Computed values

1. InGaBi2 in P42/nmc, #137, (001) face, 9.9 Å slab: PW91 (remark: doubtful: it includes the strain energy of another functional's geometry) surface energy σ 0.21 J/m^2
2. WSi3C4 in P3m1, #156: PET-MAD-S 1.6 (machine-learned potential) elastic stiffness constant C44 103.1 GPa, polycrystalline Poisson's ratio ν (Hill average) 0.249, longitudinal sound speed in the polycrystalline material 8.175 km/s, transverse elastic wave velocity in the polycrystal 4.728 km/s, Debye temperature from elastic wave velocities 705.1 K
3. CuGaGe2O6 in R3, #146, point defect Al_Ge (site 1 of 2), 1-in-8 replacement: GGA-PBE electronic DOS in a window of about ±0.4 eV centered on the Fermi energy 0.187 states/eV per atom
4. MgZn3O4 in P-43m, neutral Zn vacancy, 32-atom cell, from the pure elements: PET-OMat-S+D3(BJ) (machine-learned potential) defect formation enthalpy ΔH_f 5.76 eV
5. Ba5Si3 in P4/ncc, #130, point defect N_i^×, in the silicon-rich limit, using a cell of 32 atoms: PET-OMat-S (machine-learned potential) defect formation enthalpy ΔH_f -0.96 eV
6. A-type Lu2O3 in P-3m1, #164, (0001) face, 5.8 Å slab: GGA-PBE theoretical band gap 3.61 eV; vs experiment: bulk Lu2O3 (Ia-3): band gap = 5.5 eV
7. Mg2BiSb3O12 in Cmm2, #35, point defect V_Mg^× (site 1 of 2), simulation box of 36 atoms: DFT-LDA (remark: doubtful: the moment doesn't fit the electron count, so bands are partly filled on this k-mesh) total magnetic moment per cell 1.053 μ_B, highest spin magnetic moment among all atomic sites 0.428 μ_B
8. ZrSiC2 in R3m, #160, (11-20) face, 8.2 Å slab: HSE theoretical band gap 1.42 eV
9. TiCo in R-3m, #166: GGA-PBE electronic DOS in a window of about ±0.4 eV centered on the Fermi energy 1.143 states/eV per atom, unscreened plasma energy averaged over polarisation directions 3.191 eV, ω_p (basal plane) 3.207 eV, ħω_p,c 3.159 eV, directionally averaged resistivity–mean free path product 11.50 10⁻¹⁶ Ω m², basal-plane ρλ 11.72 10⁻¹⁶ Ω m²
10. SrCa2F6, (110) film, about 10 Å thick ({111} on the underlying cubic axes), with Br for the outermost F: DFT-LDA ionization energy 7.75 eV
11. PtSeTe in Cm, #8, point defect S_Se (site 2 of 3), 1-in-9 replacement: GGA-PBEsol substitution energy 0.15 eV
12. InN, (110)-oriented film, approximately 11 Å thick, with Ga on the outermost In sites: MS2 electron affinity 5.18 eV
13. NaBiSn2O6 in R3, #146: MACE-MPA-0 (machine-learned potential) Hill-averaged shear modulus G_H 57.29 GPa, Young's modulus E in the Hill approximation 146.3 GPa, elastic stiffness constant C11 206.3 GPa, elastic stiffness constant C12 96.95 GPa, elastic stiffness constant C13 60.77 GPa, elastic stiffness constant C33 155.0 GPa
14. Ga2SeS in P63mc, #186, nanosheet, 2 monolayers: PBE+D3(BJ) (remark: doubtful) ionization energy 5.98 eV
15. In2BiTe3 in P-3m1, #164, (10-10) face, 3.8 Å slab: GGA-PBE (remark: doubtful: it includes the strain energy of another functional's geometry) surface energy σ 0.36 J/m^2
16. RhAuPb4 in I422, #97, (100) face, 10.4 Å slab: GGA-PBE theoretical band gap 0.00 eV